{"compound": "Rh (elemental rhodium)", "space_group": "Fm3̄m", "system": "Ca solute", "method": "RPBE on r²SCAN geometries", "remark": "the same calculation in r2SCAN missed its lab check on differences between solutes", "equilibrium E_a for diffusion via vacancies, from the ground-state site [eV]": 2.91}